Calculated properties

| formula | symmetry | case | theory | average volume per atom [Å^3/atom] |
|---|---|---|---|---|
| CoNi2Ru | I4/mmm | - | SevenNet-0 (machine-learned potential) | 11.7 |
| InGaBP3 | P6_3mc | -2% equibiaxial strain in (0001) | r²SCAN+rVV10 | 18.2 |
| As2Te5 | Fdd2 | - | PET-OMat-S (machine-learned potential) | 46.0 |
| Hf2SnSb3 | P-4m2 | +0.75% equibiaxial strain in (100) | r2SCAN meta-GGA | 24.0 |
| Al3BN2P2 | P-4m2 | - | LAK | 13.0 |
| Ba3Sr4O7 | Immm | -3.6% uniaxial deformation along [001] | optB88-vdW | 19.2 |
| Zn5Se4Te | I-4m2 | -2% biaxial strain in the (100) plane | r2SCAN meta-GGA | 23.3 |
| Sn4Pb2SiC | I-4 | - | SevenNet-l3i5 (machine-learned potential) | 29.5 |